{"formula": "iron(III) fluoride", "sg": "P6_322", "xc": "r2SCAN+U", "strain at the best match to Ni(111) that keeps its symmetry [%]": 1.1, "smallest cell that fits Ni(111) within 2% [Å²]": 21, "strain at the best simple match to Ni(111) [%]": 1.1}